Calculations on InZnRbAs2 (space group C2/m) with r2SCAN+rVV10 yield an energy above hull of 26 meV/atom, a cohesive energy of 2.72 eV/atom and a density of 4.83 g/cm³. With DFT (r2SCAN), we obtain for Ti4ScS8 (space group R-3m) a nearest neighbours (Ti–S) of 2.42 Å and a nearest neighbours (Sc–S) of 2.54 Å.